rock-salt PbSe in Fm-3m, No. 225, magnesium substitutional on lead by HSE06 => shortest Mg–Se bond length, q = 0 2.79 Å, Δr(Mg) from the lattice site, q = 0 0.00 Å
orthorhombic Sb2Se3, magnesium substitutional on antimony, on the 4c site with 6 Se neighbours at a mean 2.95 Å by DD-RSH-CAM => shortest Mg–Se bond length, q = +1 2.58 Å, Δr(Mg) from the lattice site, q = +1 0.73 Å, shortest Mg–Se bond length, q = -1 2.63 Å, Δr(Mg) from the lattice site, q = -1 0.25 Å